[r2SCAN meta-GGA] amorphous InGaZnO₄ with a low mass density of 5.53 g cm⁻³, O atom (bonded to 1 Ga and 2 Zn; 2.91 Å from the defect) at an O vacancy holding two H (charge 0; as two H on metals; the missing O was bonded to 2 In and 1 Zn; nearest metals In at 2.0 Å, Zn at 2.1 Å, In at 2.1 Å, Zn at 3.6 Å and Zn at 3.6 Å) (remark: such values missed their lab check; a learned potential made the glass): ¹⁷O C_Q = 5.11 MHz, quadrupolar asymmetry parameter η_Q = 0.55